Within r²SCAN molecular dynamics, the recoil ejection of HfF from the surface of monoclinic HfO2 (-111) slab, initially bare and then modified by exchanging O for 2 F (0.8 per nm²) (collective outward surface-normal recoil of 19.28 eV on HfF with its co-shared ligands, 5 Hf-O, 1 Hf-F and 1 F-Hf substrate bonds, Hf 1.23 Å below the highest atom, 1.31 nm² cell, 0 K, one trajectory, ejecta = kicked atoms and ligands that came along, less those that separated) (remark: may be off, as the trajectory didn't conserve energy well) is found to have a Δz(t = 13.57 fs) of the outgoing fragment of 0.58 Å, a Δz(t = 24.88 fs) of the outgoing fragment of 1.01 Å, a Δz(t = 39.9 fs) of the outgoing fragment of 1.53 Å, a Δz(t = 56.87 fs) of the outgoing fragment of 2.02 Å, a Δz(t = 79.72 fs) of the outgoing fragment of 2.53 Å and a Δz(t = 109.13 fs) of the outgoing fragment of 3.01 Å.